First-principles data

Task: estimate the PBEsol on r2SCAN+rVV10 geometries result for an isolated slab with 8 metal-atom layers built from bulk non-polar Pbcn Hf0.5Zr0.5O2 in the (100) orientation (indices based on a 4.9 × 5.7 × 5.2 Å unit cell, layered Hf/Zr ordering, bare surfaces) (remark: not checked against measurements; it may have no barrier to the lower form; only metastable).
Answer: surface energy (mean of both faces) 1.9 J m⁻², energy with respect to the bulk monoclinic (P21/c) phase 576.1 meV per cation and magnitude of the vacuum potential step across the slab 0.00 eV

Q: What does r2SCAN on r2SCAN+rVV10 geometries give for a substrate-free ZrO2 film 16 cation layers thick, cut parallel to the (112) plane of the tetragonal P42/nmc crystal (clean slab, indexed to a 3.6 × 3.6 × 5.2 Å bulk cell) (remark: not checked against measurements; it may have no barrier to the lower form; only metastable)?
A: The surface energy (mean of both faces) is 1.7 J m⁻², the energy with respect to the bulk monoclinic (P21/c) phase is 318.3 meV per cation and the magnitude of the vacuum potential step across the slab is 0.01 eV.